Computed values

GGA-PBEsol predicts that BaSb2Al2O7 (R32) has a volume of 17.1 Å³ per atom. r²SCAN predicts that K3Na2I5 (Immm) has a volume of 40.3 Å³ per atom. SevenNet-l3i5+D3(BJ) (machine-learned potential) gives LiNbO3-type SnZnO3 a volume of 11.5 Å³ per atom. r2SCAN+D3(BJ)-ATM predicts that Ga4Sr3 (No. 71) has a volume of 28.4 Å³ per atom. r²SCAN predicts that BiPd5Mg4 (No. 123) has a volume of 16.8 Å³ per atom. HISS gives In3Hg2Li3Se3S5 (No. 1) a volume of 24.4 Å³ per atom. r²SCAN predicts that InNi2Zr2 (No. 65) has a volume of 17.6 Å³ per atom. r²SCAN gives HgRbF2Br (No. 11) a volume of 25.8 Å³ per atom. optB88-vdW gives Ni4RhTa (No. 216) a volume of 12.3 Å³ per atom. PET-OMat-S+D3(BJ) (machine-learned potential) predicts that LiNaPb2Br5Cl (P1) has a volume of 29.8 Å³ per atom. r²SCAN gives WYN3 (No. 12) a volume of 14.4 Å³ per atom. MACE-MPA-0+D3(BJ) (machine-learned potential) gives GaSbO4 (C2/m) a volume of 12.6 Å³ per atom.